MnPt4Co4 [I4/mmm]; HSE06; net spin moment 1.43 Bohr magnetons per atom
Mn9Si2Ge [P-3m1]; r²SCAN+rVV10; net spin moment 2.09 Bohr magnetons per atom
Fe2Pd8Ag [C2/m], (100) surface, 19.8 Å film; HSE06; net spin moment 0.86 Bohr magnetons per atom
BaLaNiRuO6 [I-4]; PBEsol; net spin moment 0.49 Bohr magnetons per atom
Au2Co3Ta2(0001) slab [R-3m], 13.3 Å film; PBEsol; net spin moment 0.15 Bohr magnetons per atom
Pt2NiZn [I4/mmm]; PBEsol; net spin moment 0.24 Bohr magnetons per atom
Co3RhRu2(11-20) slab [P3m1], 7.9 Å film; HSE06; net spin moment 1.26 Bohr magnetons per atom
Mn2GdSi2(100) slab [I4/mmm], 7.7 Å film; SOGGA; net spin moment 2.21 Bohr magnetons per atom
SmNaTe2 [R-3m]; HISS; net spin moment 1.25 Bohr magnetons per atom
Cu2NiCo2 [I4mm]; vdW-DF-cx; net spin moment 0.75 Bohr magnetons per atom
BaCo2N2, (101) film, about 8 Å thick (on the ordered crystal's own axes), with Zn for the outermost Co; PBEsol; net spin moment 0.01 Bohr magnetons per atom
Pt2Co(001) slab [Cmcm], 5.7 Å film; LDA; net spin moment 0.84 Bohr magnetons per atom